First-principles data

Task: estimate the revPBE result for CsCl-type HfCo.
Answer: local spin moment on Hf 0.07 μ_B and local spin moment on Co 1.13 μ_B

Task: estimate the HSE06 result for C15 HfZn2 in Fd-3m.
Answer: local spin moment on Hf 0.68 μ_B

Q: What does revTPSS give for C15 HfCo₂ in Fd3̄m?
A: The local spin moment on Hf is 0.12 μ_B and the local spin moment on Co is 0.80 μ_B.